Calculated properties

Task: estimate the r²SCAN+SOC result for a neutral H interstitial in TiNbZn2 in P4/mmm (32-atom cell, from the pure elements) (remark: doubtful: it includes the strain energy of another functional's geometry).
Answer: ΔEf -0.3 eV

Q: What does hybrid DFT (HSE06) give for a neutral Mg-on-Te antisite (site 4 of 4) in Mg2Zn5Te7 in Imm2 (28-atom cell, from the pure elements) (remark: doubtful: it includes the strain energy of another functional's geometry)?
A: The ΔEf is 3.7 eV.

Q: What does TPSS give for NaLiRu2O6 in C2 (remark: doubtful: it includes the strain energy of another functional's geometry)?
A: The enthalpy of mixing ΔH_mix from the C2/m end members LiRuO3 and NaRuO3 is 21.75 meV per atom.

Task: estimate the hybrid DFT (HSE06) result for a Rh5ScTi4(101) slab in P4/mmm, #123 (11.7 Å thick layer).
Answer: work function φ 3.6 eV

Task: estimate the WC result for A15 GeNb3 in Pm-3n, #223.
Answer: near-Fermi-level density of states (DOS, window half-width ≈ 0.4 eV) 1.130 states/eV per atom

Q: What does DFT (PBEsol) give for an Al2FeRh3(101) slab in P4/mmm, #123 (8.4 Å thick layer)?
A: The surface energy per unit area is 2.7 J/m^2.

Task: estimate the DFT (PBEsol) result for an AgCaGaMg(110) slab in F-43m, #216 (12.2 Å thick layer).
Answer: near-Fermi-level density of states (DOS, window half-width ≈ 0.2 eV) 0.481 states/eV per atom

Q: What does MS1 give for a BrHOSr(010) slab in C2/m, #12 (6.4 Å thick layer)?
A: The VBM depth below vacuum is 5.9 eV.

Q: What does B3LYP give for GaN4Sc2Y in Pm, #6?
A: The computed max. energy gap near EF is 3.319 eV and the computed HOMO-LUMO gap is 3.319 eV.

Q: What does hybrid DFT (HSE06) give for a neutral La vacancy in La2Sc2Bi2P in I4/mmm (35-atom cell)?
A: The near-Fermi-level density of states (DOS, window half-width ≈ 0.4 eV) is 0.601 states/eV per atom.

Q: What does r²SCAN+rVV10 give for WSTe in Cm?
A: The lattice parameter a is 27.91 angstrom, the unit-cell parameter b is 3.345 angstrom, the lattice constant c is 5.770 angstrom and the angle between the a and c axes of the conventional cell is 101.3 deg.

Task: estimate the rev-vdW-DF2 result for Al2BrITe2 in P1, #1.
Answer: volume per atom 35 Å^3/atom

Q: What does hybrid DFT (HSE06) give for WMoRu5Ag in Amm2?
A: The computed band gap is 0.0 eV.

Task: estimate the r²SCAN+rVV10 result for Sn substituting for Pb (site 2 of 2) in Cs3RbCd2Pb2 in Pm (1 in 8).
Answer: energy of substitution -0.1 eV

Experimentally, Fe (Fm-3m) has an ordered moment of 0.7 μB (fcc, for Fe, metastable fcc phase).
Task: estimate the BEEF-vdW result for fcc Fe.
Answer: near-Fermi-level density of states (DOS, window half-width ≈ 0.4 eV) 1.172 states/eV per atom, spin polarization near EF -66.74 % and maximum spin magnetic moment on a single atom 2.635 μB

Task: estimate the DFT (PBEsol) result for a neutral C interstitial in LiScC2O6 in R-3 (30-atom cell, from the pure elements).
Answer: ΔEf 4.4 eV